Calculated properties

SrTiO$_3$ in the cubic Pm-3m structure with 6.25% of the Sr atoms replaced by Ce (1.0×10²¹ cm⁻³), periodic array of neutral dopants, at the undoped r2SCAN lattice, site symmetry m-3m by r2SCAN meta-GGA (remark: not checked against measurements; forms that distort the whole host were lower) → average bond length around Ce 2.707 Å, displacement of the Ce atom from its ideal lattice site 0.00 Å, net magnetic moment per dopant 0.94 μ_B, average bond length of the replaced host atom before doping 2.762 Å
α-Ga$_2$O$_3$ (R-3c) doped with Ce on 3.12% of the Ga sites (1.3×10²¹ cm⁻³), periodic array of neutral dopants, at the undoped r2SCAN lattice, site symmetry 3 by r2SCAN meta-GGA (remark: not checked against measurements) → average bond length around Ce 2.313 Å, min. NN distance of Ce 2.164 Å, length of the longest bond between cerium and its nearest neighbours 2.463 Å, displacement of the Ce atom from its ideal lattice site 0.44 Å, net magnetic moment per dopant 0.91 μ_B, average bond length of the replaced host atom before doping 1.999 Å